Q: What does RPBE ΔSCF on r²SCAN+rVV10 geometries give for a C atom (bonded to H, 2 C and Mg; C-C 1.41 to 1.42 Å, C-Mg 2.48 Å; one of 5 alike) of intact adsorbed MgCp2 on Mo(110) with one threefold-site O atom per two top-layer Mo atoms (2×1 periodicity) (surface coverage 0.89 nm⁻²) (remark: its lab check passed, but had no case like this; partly dissociated, with a bond stretched by over 18%)?
A: The core-level C 1s binding energy (from the Fermi level, calibrated to one measured line) is 283.77 eV.

Q: What does PBEsol ΔSCF on r²SCAN+rVV10 geometries give for a C atom (bonded to 3 H and C) of intact adsorbed BuSH on surface-hydroxylated m-HfO2(-111) (2.3 OH_t and 2.3 OH_br per nm²) (surface coverage 0.76 nm⁻²) (remark: its lab check passed, but had no case like this)?
A: The core-level C 1s binding energy (from the vacuum level of the adsorbate-free surface, calibrated to one measured line) is 289.57 eV.

Task: estimate the r²SCAN ΔSCF on r²SCAN+rVV10 geometries result for a C atom (in C10H18HfNO; bonded to 3 H and C; one of 2 alike) of the adsorbed product of the step O-Hf(C5H5)(NMe2)2* + iPrOH → O-Hf(C5H5)(NMe2)(OiPr)* + HNMe2 (earlier: HfCp(NMe2)3 binds at O-H and loses NMe2 as HNMe2) on (101) surface of α-cristobalite SiO2 with a single-silanol density of 4.9 nm⁻² (surface coverage 0.61 nm⁻²) (remark: its lab check passed, but had no case like this; the product may have lower forms).
Answer: core-level C 1s binding energy (from the vacuum level of the adsorbate-free surface, calibrated to one measured line) 290.04 eV

Q: What does HSE06 ΔSCF on r²SCAN+rVV10 geometries give for a C atom (in C6H19AlN3; bonded to 3 H and N; C-N 1.45 Å; one of 4 alike) of reacted Al(NMe2)3 (turned into C6H19AlN3 (with H from the slab, on Si)) on hydrogen-passivated Si(100)-2×1 surface with a single H on every dimer atom (surface coverage 0.85 nm⁻²) (remark: its lab check passed, but had no case like this; other products may be lower)?
A: The core-level C 1s binding energy (from the vacuum level of the adsorbate-free surface, calibrated to one measured line) is 290.18 eV.

Task: estimate the RPBE ΔSCF on r²SCAN+rVV10 geometries result for a C atom (in CH3; bonded to 3 H, and to 3 W of the surface; one of 2 alike) of reacted GaMe3 (split into CH3Ga (on W) and 2 × CH3 (on W)) on pristine W(110) (surface coverage 0.88 nm⁻²) (remark: its lab check passed, but had no case like this; other products may be lower).
Answer: core-level C 1s binding energy (from the Fermi level, calibrated to one measured line) 284.43 eV

Q: What does PBEsol ΔSCF on r²SCAN+rVV10 geometries give for a C atom (bonded to 3 F, and to Ir of the surface) of intact adsorbed CF3 on bare Ir(111) (coverage 0.98 per nm²) (remark: its lab check passed, but had no case like this)?
A: The core-level C 1s binding energy (from the Fermi level, calibrated to one measured line) is 289.25 eV.

Q: What does r²SCAN ΔSCF on r²SCAN+rVV10 geometries give for a C atom (in C3H9Si; bonded to 3 H and Si) of reacted SiMe3Cl (split into C3H9Si (on Ru) and Cl (on Ru)) on pristine Ru(0001) (surface coverage 0.99 nm⁻²) (remark: its lab check passed, but had no case like this; other products may be lower)?
A: The core-level C 1s binding energy (from the Fermi level, calibrated to one measured line) is 283.52 eV.

Q: What does PBEsol ΔSCF on r²SCAN+rVV10 geometries give for a C atom (bonded to 2 N, and to Si of the surface) of intact adsorbed 1,3-dimethylimidazol-2-ylidene on (2×1)-reconstructed Si0.5Ge0.5(100) with each dimer atom capped by a single H (surface coverage 0.82 nm⁻²) (remark: one random arrangement of the alloy; at best metastable, as a reacted form is lower; a bond of the surface opens; less sure, as electrons probably drifted into a level that the hole pulls down)?
A: The core-level C 1s binding energy (from the vacuum level of the adsorbate-free surface, calibrated to one measured line) is 291.73 eV.

Task: estimate the PBEsol ΔSCF on r²SCAN+rVV10 geometries result for a C atom (bonded to 2 H and 2 C; one of 2 alike) of intact adsorbed trimethyl(pyrrolidino)silane on amorphous Al2O3 with 7.2 OH per nm² (coverage 0.90 per nm²) (remark: its lab check passed, but had no case like this; one small patch, and a learned potential made the glass; the surface is metastable, as it has a lower form; a bond of the surface opens).
Answer: core-level C 1s binding energy (from the vacuum level of the adsorbate-free surface, calibrated to one measured line) 290.59 eV

Q: What does HSE06 ΔSCF on r²SCAN+rVV10 geometries give for a C atom (in C2F3O2; bonded to 3 F and C) of reacted CF3COOH (split into C2F3O2 (on Si) and H (on N)) on a-Si3N4 with 4.3 NH2 sites and 4.3 NH sites per nm² of surface (surface coverage 0.86 nm⁻²) (remark: its lab check passed, but had no case like this; one small patch, and a learned potential made the glass; the surface is metastable, as it has a lower form; other products may be lower; less sure, as electrons probably drifted into a level that the hole pulls down)?
A: The core-level C 1s binding energy (from the vacuum level of the adsorbate-free surface, calibrated to one measured line) is 297.48 eV.

Task: estimate the PBEsol ΔSCF on r²SCAN+rVV10 geometries result for a C atom (in C2H5; bonded to 3 H and C) of the adsorbed product of the step ZnEt2 → ZnEt* + Et* on pristine Rh(111) (surface coverage 1.01 nm⁻²) (remark: its lab check passed, but had no case like this; the product may have lower forms).
Answer: core-level C 1s binding energy (from the Fermi level, calibrated to one measured line) 283.69 eV

Task: estimate the RPBE ΔSCF on r²SCAN+rVV10 geometries result for a C atom (bonded to O and Cr; one of 2 alike) of intact adsorbed Cr(CO)6 on pristine RuAl(110) (surface coverage 1.00 nm⁻²) (remark: its lab check passed, but had no case like this; at best metastable, as a reacted form is lower).
Answer: core-level C 1s binding energy (from the Fermi level, calibrated to one measured line) 285.48 eV